When a (110) slab of TaNb2Al [#123] (film thickness 11.9 Å) is calculated with PBEsol+DMFT, the long-time d-shell moment in the paramagnet (maximum over sites) is 0.170 μB, the highest instantaneous on-site magnetic moment of the d electrons is 1.787 μB and the quasiparticle mass renormalisation is 1.082.
We ran PBEsol+DMFT on BaSrTiMnSe6 [P3m1] and found that its long-time d-shell moment in the paramagnet (maximum over sites) is 2.973 μB and its highest instantaneous on-site magnetic moment of the d electrons is 3.240 μB.